Au2Os3RuSc6 (I4mm)
functional: DFT (PBEsol)
near-Fermi-level density of states (DOS, window half-width ≈ 0.4 eV): 0.439 states/eV per atom
arithmetic mean of the Voigt and Reuss shear moduli: 70.03 GPa
Young's modulus (Voigt–Reuss–Hill average): 182.3 GPa
highest Γ-point phonon frequency of the simulation cell: 331.4 cm^-1
excess enthalpy over a mechanical mixture of P4/mmm Sc3Ru2Au and P4/mmm Sc3Os2Au: -1.179 meV atom⁻¹
Poisson's ratio (Voigt–Reuss–Hill average): 0.302

C6Hf2Mo3V (P3m1)
functional: AM05
near-Fermi-level density of states (DOS, window half-width ≈ 0.4 eV): 0.451 states/eV per atom

Ir2Ta (P2/m)
functional: HSEsol
near-Fermi-level density of states (DOS, window half-width ≈ 0.4 eV): 0.321 states/eV per atom

Cu5Sn (P2/m)
functional: DFT (PBEsol)
near-Fermi-level density of states (DOS, window half-width ≈ 0.4 eV): 0.289 states/eV per atom
highest Γ-point phonon frequency of the simulation cell: 237.2 cm^-1